{"formula": "MnCl2(10-14)", "case": "top Mn atom (originally bonded to 5 Cl) carrying 2 CH3CN, 1.58 nm² cell", "xc": "r²SCAN+rVV10", "remark": "a state may be metastable", "atoms-in-molecules (AIM) Bader charge of Mn [e]": 1.50, "total Bader charge of the ligands [e]": 0.06, "outward displacement Δz of the manganese atom [angstrom]": 0.31, "minimum bond length of the Mn atom to the surface [angstrom]": 2.44, "remaining back-bond count of the Mn atom to the surface": 4}
{"formula": "Be (beryllium)", "sg": "P6_3/mmc", "case": "in shear on (0001) along [2-1-10], other stresses relaxed", "xc": "DFT (r2SCAN)", "remark": "this method missed its lab check", "theoretical shear strength at the first true-stress peak [GPa]": 20.1, "theoretical strength as a fraction of the shear modulus (τ_th/μ)": 0.114}
{"formula": "(001) SrTiO3/SrHfO3 perovskite SL", "case": "2 and 2 cation planes in turn, stress-free, space group Pmc21", "xc": "r²SCAN+rVV10", "remark": "not checked against measurements", "computed energy gap [eV]": 3.04}
{"formula": "SiMe3(NHSiMe3) adsorbed on bare Al(111)", "case": "coverage 0.91 per nm², intact", "xc": "r²SCAN+rVV10", "ΔWF on adsorption [eV]": -0.07}
{"formula": "alpha-quartz silicon dioxide", "sg": "P3_221", "case": "nearest-neighbor Hf_Si–Ge_Si pair, charge -1, spin 1/2, about C1 symmetry, nucleus: Hf with 5 O at 1.92 to 2.55 Å, part of the defect, 3.14 Å from the atom with the most spin", "xc": "hybrid DFT (HSE06)", "remark": "a lower, rearranged state exists", "∫(ρ↑ − ρ↓) dV over the atom's Voronoi cell [electrons]": 0.002, "integrated d spin density inside the atomic PAW sphere [electrons]": 0.001}
{"formula": "HF-treated Si(111) (starting termination of one H per top Si, uptake of 1.7 HF per nm²)", "case": "recoil ejection of Si(SiH)F2 from the surface, kick along the outward normal to the group Si(SiH)F2 as a whole, which has 3 Si-Si bonds to the surface and whose Si lies 2.98 Å below the highest atom, 1.15 nm² cell at 0 K", "xc": "HSE06 on r²SCAN geometries", "remark": "the same calculation in r2SCAN missed its lab check on differences between elements' cohesive energies", "ΔE for removal of neutral Si(SiH)F2 to infinity (all atoms frozen) [eV]": 7.18}
{"formula": "extra Ni atom in amorphous SiOₓ with x = 1.5", "case": "mean over cells' lowest sites", "xc": "DFT (r2SCAN)", "remark": "not checked against measurements; the glass is a bond-switching model", "(+/0) donor level above the valence band [eV]": 0.42, "(0/-) acceptor level above the valence band [eV]": 2.51}
{"formula": "amorphous organosilicate dielectric (SiCOH) containing one -CH3 group per silicon atom (simulated as Si22C22O33H66)", "case": "one Cl2 molecule, at one cell's bottleneck, centred 1.19 Å from the nearest atom of the undisturbed glass, closest contact Cl to H 2.64 Å", "xc": "PBE0-D3(BJ) on r²SCAN+rVV10 geometries", "remark": "not checked against measurements; the glass is a bond-switching model; for the intact gas, which may also react with the glass; what the saddle joins is unconfirmed; the barrier is only a lower bound for its path; one of the path's saddles is unconfirmed, so the barrier may be too low; a lower path may be missing", "activation energy for permeation, from the gas phase to the top of the easiest path through the glass [eV]": 0.40, "activation energy for diffusion, from the most stable site to the top of the easiest path through the glass [eV]": 0.80}
{"formula": "initial intermediate of water attack on the Si-O bond in SiF3-OSi(OH)3, a cluster model for SiO2, in aqueous solution", "case": "1 further explicit water, in pure water, associative path; at this point: adduct", "xc": "ωB97M-V/SMD//B3LYP-D4", "Si-O Wiberg bond order (bond to the leaving group)": 0.69, "charge of the central Si in Knizia's intrinsic atomic orbital scheme [e]": 2.06, "IAO charge on the leaving O [e]": -1.03}
{"formula": "am-InGaZnO4", "case": "O atom (bonded to 2 In and 2 Zn; 3.44 Å from the defect) at interstitial H (charge +1; as a hydroxyl; nearest metals Zn at 2.6 Å, In at 2.6 Å, Ga at 2.6 Å, In at 2.7 Å and Zn at 2.8 Å)", "xc": "DFT (r2SCAN)", "remark": "not checked against measurements; a learned potential made the glass; includes a lasting rearrangement of the glass; without the cell's charged background, about 0.2 eV higher per unit of positive charge; with the core hole its sign may differ", "initial-state O 1s core-level shift (CLS) from the mean O binding energy in the defect-free film [eV]": 0.17, "initial-state oxygen 1s core-electron binding energy minus that of the same atom without the defect [eV]": -0.08}
{"formula": "Si-H bond of Si(OSiH3)(SiH3)2-H, a cluster model of silicon's native oxide, cleaved in water by HF2⁻ with NH4⁺", "case": "3 further explicit waters, etchant at 1 mol/L, its parts already together, associative path", "xc": "PBE0-D3(BJ)/SMD//B3LYP-D4", "remark": "this method missed its lab check; the change with temperature is unreliable", "log10 of the Eyring rate constant per bond (s⁻¹) at 80 °C and 1 M preassociated etchant": 2.2}
{"formula": "β-Si3N4(0001) with surface densities of 6.0 nm⁻² for NH2 and 6.0 nm⁻² for NH", "case": "band of the antisymmetric N-H stretch of weakly hydrogen-bonded NH2 bonded to Si (one mode per cell) at the reacting site after the step Ru(chd)(CO)3 → Ru(chd)(CO)2* + CO (chd = 1,3-cyclohexadiene), 1.5 nm² cell", "xc": "r²SCAN+rVV10", "remark": "the product may have lower forms", "mean length of the bonds involved in the stretch [angstrom]": 1.010, "Cartesian spring constant between the bonded atoms along the internuclear axis [eV/Å²]": 42.2, "H···C/N H-bond length [angstrom]": 2.31}
{"formula": "Ir(hfac)(CO)2 + HCl → IrH(hfac)Cl(CO)2 (gas phase, oxidative addition)", "case": "hfac: hexafluoroacetylacetonate", "xc": "transition-state theory with Eckart tunneling on PBE0-D3(BJ)//ωB97X-D3(BJ)", "remark": "the same calculation in ωB97M-V missed its lab check on rates; may be far slower at low pressure", "log10 rate constant (cm3 molecule-1 s-1, 100 °C, high-P limit)": -23.5, "log10 rate constant (cm3 molecule-1 s-1, 200 °C, high-P limit)": -21.3, "log10 rate constant (cm3 molecule-1 s-1, 300 °C, high-P limit)": -19.9, "log10 rate constant (cm3 molecule-1 s-1, 400 °C, high-P limit)": -18.8}
{"formula": "intermediate in the aqueous cleavage of the Si-H bond of SiH(SiH3)F-H (a cluster model of silicon) by HF2⁻", "case": "3 further explicit waters, etchant at 1 mol/L, associative path; at this point: adduct", "xc": "B3LYP-D4/C-PCM", "Si(central)–H(leaving) bond length [angstrom]": 1.485}
{"formula": "the gas-phase dissociative electron attachment e⁻ + Ru(NH2)(hfac)(CO)2 → Ru(hfac)(CO)2⁻ + NH2", "case": "hfac: hexafluoroacetylacetonato", "xc": "B2GP-PLYP-D3(BJ)//ωB97X-D3(BJ)", "remark": "not checked against measurements", "thermodynamic threshold energy at 0 K [eV]": -0.85}
{"formula": "the aqueous cleavage of the Zr-O bond of Zr(OSiH3)2(OH)-OSiH3 (a cluster model of a silicate of Zr) by H2O2 (keeping its O-O bond)", "case": "3 further explicit waters, etchant at 1 mol/L, a path on which the metal first binds the new group", "xc": "ωB97M-V/C-PCM//B3LYP-D4", "remark": "this method missed its lab check; includes the metal's uptake of water; the metal may hold too few waters; forms with a further bridge, which can be much lower, were left out", "G(INT3) − G(separated reactants) at 25 °C with the bond intact and a new non-water group bound to the metal [kJ/mol]": -28.5, "G(TS4) − G(separated reactants) for Zr-O cleavage at 25 °C [kJ/mol]": 11.4, "product-complex free energy at 25 °C, referenced to the free reactants [kJ/mol]": -16.4}
{"formula": "monoclinic hafnia", "sg": "P2_1/c", "case": "nearest-neighbor H_i–Zr_Hf pair, charge 0, spin 1/2, about C1 symmetry, nucleus: Zr with 7 O at 2.14 to 2.25 Å and 1 H at 2.34 Å, part of the defect and with the most spin", "xc": "PBEsol on HSE06 geometries", "remark": "hardly checked against measurements for such a metal; this charge is never the stable one; the orbital term is left out, and may be large; the isotropic part lacks core polarization", "anisotropic component (A∥ − A_iso)/2 of the ⁹¹Zr hyperfine tensor [MHz]": -12.1}
{"formula": "reactant complex of the gas-phase abstraction Mo((CH3)3CN)2Cl2 + CH3 → Mo((CH3)3CN)2Cl + CH3Cl", "case": "doublet", "xc": "ωB97M-V//ωB97X-D3(BJ)", "remark": "not checked against measurements", "enthalpy minus the summed enthalpies of the isolated reactants, all at 298 K [kJ/mol]": -5.7}
{"formula": "amorphous In-Ga-Zn oxide (In:Ga:Zn = 1:1:2)", "case": "Ga atom (bonded to 4 O; to 5 O without the defect; 3.23 Å from the defect) at interstitial H (charge +1; as a hydroxyl; nearest metals Ga at 2.5 Å, Zn at 2.6 Å, Ga at 2.7 Å, In at 2.7 Å and In at 2.8 Å)", "xc": "LAK on r²SCAN geometries", "remark": "such values missed their lab check; a learned potential made the glass; includes a lasting rearrangement of the glass", "⁷¹Ga quadrupole coupling C_Q (eQV_zz/h) [MHz]": -21.0}
{"formula": "HfZrO4", "sg": "Pc", "case": "C on O's site, on the O site with 1 Hf + 2 Zr neighbours at a mean 2.11 Å, net spin 1 μB at charge +1 and 0 μB at charge 0, in a metastable form at charge +1", "xc": "DFT (r2SCAN)", "remark": "one charge is never the lowest (negative U); such values missed their lab check", "FWHM at 0 K of the luminescence from electron capture by a centre of charge +1 [eV]": 0.49}
{"formula": "anatase titania", "sg": "I4_1/amd", "case": "Fe_Ti, net spin 5 μB at charge -1 and 4 μB at charge -2", "xc": "hybrid DFT (HSE06)", "remark": "from an extrapolated curve; such values missed their lab check", "Franck–Condon energy E_FC in final charge state -2, from the ground-state geometry of initial charge state -1 [eV]": 0.58, "dimensionless Huang–Rhys coupling constant S for the defect relaxing in charge state -2 from its charge -1 geometry": 8.0}
{"formula": "H_O (one H on an O site) in amorphous SnO2", "case": "mean over sites, Fermi level at the conduction band minimum, against ½O2 and ½H2", "xc": "hybrid DFT (HSE06)", "remark": "a learned potential made the glass; not checked against measurements", "formation energy in charge state +1 [eV]": 2.45}
{"formula": "amorphous In-Ga oxide (In:Ga = 1:2)", "case": "O atom (bonded to 4 In; 3.46 Å from the defect) at an O vacancy holding one H (charge -1; as H on metal; the missing O was bonded to 2 In and 2 Ga; nearest metals In at 1.8 Å, Ga at 2.0 Å, In at 2.1 Å, Ga at 2.5 Å and Ga at 3.7 Å)", "xc": "DFT (r2SCAN)", "remark": "such values missed their lab check; a learned potential made the glass; metals trap two of the electrons, and in HSE06 such forms are almost never as stable as charge +1", "¹⁷O quadrupole coupling constant (C_Q) [MHz]": -3.30, "η_Q": 0.31}
{"formula": "SiC (silicon carbide)", "sg": "F-43m", "case": "(100) facet, 19.6 Å slab, relaxed in the 1×1 cell, cut between atomic planes 1.09 Å apart, with Si outermost on one side and C on the other, on the side cut with C outermost, for the C atom 2.48 Å below the outermost atom", "xc": "DFT (r2SCAN)", "remark": "may depend on the slab's thickness", "out-of-plane displacement Δz from the bulk site (positive outward) [angstrom]": 0.00, "lateral atomic relaxation from the bulk-truncated position [angstrom]": 0.00, "partial charge from Bader analysis [e]": -1.40, "d_min(C-C) [angstrom]": 1.343}